Calculated properties

| formula | case | functional | electron affinity [eV] |
|---|---|---|---|
| rutile magnesium fluoride | (100) slab, d_slab = 9.4 Å | HSE06@PBE | 2.8 |
| β-NaFeO2-type magnesium silicon nitride | (010) slab, d_slab = 9.7 Å | rev-vdW-DF2 | 2.9 |